[r2SCAN with spin-orbit coupling] Cs2MgCdBr6 (Fm-3m): valley splitting of the valence edge in r2SCAN = 0.000 meV
[r2SCAN with spin-orbit coupling] KLi2Bi (Fm-3m): valley splitting of the valence edge in r2SCAN = 0.000 meV
[r2SCAN with spin-orbit coupling] PbThO3 (Pm-3m, cubic): valley splitting of the valence edge in r2SCAN = 0.000 meV
[r2SCAN with spin-orbit coupling] YSiTe3 (R-3): valley splitting of the valence edge in r2SCAN = 0.000 meV
[r2SCAN with spin-orbit coupling] TlLaHf2S6 (Pmc21, orthorhombic): valley splitting of the valence edge in r2SCAN = 0.000 meV
[r2SCAN with spin-orbit coupling] MgBeSe2 (I-42d, tetragonal): valley splitting of the valence edge in r2SCAN = 0.000 meV
[r2SCAN with spin-orbit coupling] Rb4BiSnI3 (R3m, rhombohedral): valley splitting of the valence edge in r2SCAN = 0.000 meV
[r2SCAN with spin-orbit coupling] K2NiCl6 (Fm-3m, cubic): valley splitting of the valence edge in r2SCAN = 0.000 meV
[r2SCAN with spin-orbit coupling] Zr2RuPtSb2 (R3m, rhombohedral): valley splitting of the valence edge in r2SCAN = 0.000 meV
[r2SCAN with spin-orbit coupling] Na2Sn3Br8 (C2/m, monoclinic): valley splitting of the valence edge in r2SCAN = 0.000 meV
[r2SCAN with spin-orbit coupling] Tl2HgGeTe4 (I-42m): valley splitting of the valence edge in r2SCAN = 0.000 meV